{"formula": "ordered Mg0.25Zn0.75S(0 1 0)", "sg": "Cm, no. 8", "case": "9.6 Å slab", "xc": "SG4", "EA [eV]": 3.3}
{"formula": "ZrIrSi", "case": "(100)-oriented film, thickness ~13 Å, Pb replacing the outermost Si atoms", "xc": "PBEsol", "work function [eV]": 4.2}
{"formula": "Ca4N2BrI", "sg": "R-3m", "case": "Cl substituting for Br, 1 in 4", "xc": "HSE06", "calculated largest energy gap near the Fermi level [eV]": 3.406, "calculated electronic gap between occupied and empty levels [eV]": 3.406}
{"formula": "BaMgSi", "sg": "Pnma, no. 62", "case": "neutral antisite Mg on the Ba sublattice (Mg_{Ba}), 24-atom supercell, referenced to the pure elements", "xc": "optB88-vdW", "remark": "doubtful: it includes the strain energy of another functional's geometry", "formation energy [eV]": 1.3}
{"formula": "Hf5Ta2C7", "sg": "P-1", "case": "neutral Ta-on-Hf antisite (site 2 of 3), 28-atom cell, from the pure elements", "xc": "optB88-vdW", "remark": "doubtful: it includes the strain energy of another functional's geometry", "formation energy [eV]": 0.8}
{"formula": "LiAuH2", "sg": "R-3m, no. 166", "xc": "PBEsol", "calculated band gap [eV]": 0.0}
{"formula": "Cu2CoIrS4", "sg": "Pm, no. 6", "xc": "LDA", "atomic volume [A^3/atom]": 16}
{"formula": "Ti5Pd3", "sg": "P4/mmm, no. 123", "xc": "HSE06", "density of states within about 0.4 eV of the Fermi energy [states/eV per atom]": 0.622}
{"formula": "ordered In0.75Ga0.25Te(11-20)", "sg": "R-3m, no. 166", "case": "4.3 Å slab", "xc": "HISS", "calculated minimum vertical band gap [eV]": 1.200}
{"formula": "FePtPdNi", "sg": "R3m, no. 160", "xc": "EAM (force field)", "elastic modulus C44 [GPa]": 47.92, "Poisson's ratio from the Hill-averaged bulk and shear moduli": 0.364, "polycrystalline longitudinal elastic wave velocity vl [km/s]": 4.371, "aggregate shear-wave velocity VS [km/s]": 2.022, "Debye temperature from elastic constants [K]": 289.0}
{"formula": "YAuSi(11-20)", "sg": "P63mc, no. 186", "case": "4.3 Å slab", "xc": "PBEsol", "remark": "doubtful: the gap is so narrow that the bands may be crossed or inverted", "calculated band gap [eV]": 0.1}
{"formula": "super-Cmcm InSb", "xc": "AM05", "density of states within about 0.4 eV of the Fermi energy [states/eV per atom]": 0.349}